LaRu₂GeP [I4mm], +2% biaxial strain in the (001) plane, other dimensions held; SevenNet-0 (machine-learned potential); energy difference ΔE with respect to the unstrained lattice: 14.45 meV/atom; average of the two in-plane principal stresses (tension taken as positive): 5.984 GPa
InBN₂ [P-4m2], +3% uniaxial strain along [001], other dimensions held; DD-RSH-CAM; calculated electronic band gap: 1.5 eV